Simulation summary

## first transition state in the aqueous oxidation of the Si-H bond of SiH2(GeH3)-H (a cluster model of SiGe) by H2O2 with NH3, 3 further explicit waters, etchant at 1 mol/L, its parts already together, multistep oxidation; at this point: Si-O forms
B3LYP-D4/C-PCM results
Si-H distance (bond to the leaving group): 1.484 Å
magnitude of the imaginary frequency: 78 cm-1
Si-O distance (forming bond): 2.299 Å
angle between the forming bond and the bond to the leaving group: 82 degrees

## Rh(CH2CHCH2)(CO)2 adsorbed on Si-terminated MnP-type RhSi(011) (axes b < a < c) precovered with 7.6 I per nm², 1.58 nm² cell
optB88-vdW//rev-vdW-DF2 results
remark: a rough estimate, and no saddle; the path's top lies elsewhere
energy to press the molecule through the layer, relative to the gas: 1.39 eV

## bare bixbyite Y2O3(111), etch step *Y + *OH + HBr(g) → *Y-Br + H2O(g) (HBr turning OH into H2O; once the site has reacted with 1 HBr), 1.94 nm² cell
transition-state theory on r2SCAN+rVV10 results
remark: not checked against measurements
log10 of the rate of crossing the barrier in s⁻¹ (from the gas at 1 Torr, per free site, 25 °C): 0.1
log10 of the rate of crossing the barrier in s⁻¹ (from the gas at 1 Torr, per free site, 250 °C): 1.2
log10 of the rate of crossing the barrier in s⁻¹ (from the gas at 1 Torr, per free site, 600 °C): 1.8
log10 of the rate constant of crossing the barrier in s⁻¹ (from the adsorbed state, 25 °C): 4.6
log10 of the rate constant of crossing the barrier in s⁻¹ (from the adsorbed state, 250 °C): 7.8
log10 of the rate constant of crossing the barrier in s⁻¹ (from the adsorbed state, 600 °C): 9.5

## quartz (silica) (P3221), potassium in an interstitial position complexed with zirconium at the silicon position, charge 0, spin 1/2, about C1 symmetry, nucleus: O with 2 Si at 1.62 Å, 3.31 Å from the atom with the most spin
DD-PBE0 on HSE06 geometries results
remark: this charge is never the stable one
isotropic ¹⁷O hyperfine coupling a: -12.8 MHz
axial ¹⁷O hyperfine coupling b (A∥ = a + 2b): -0.78 MHz
quadrupole coupling eQVzz/h of ¹⁷O: -5.44 MHz
net spin on the atom (in its Voronoi cell): 0.015 electrons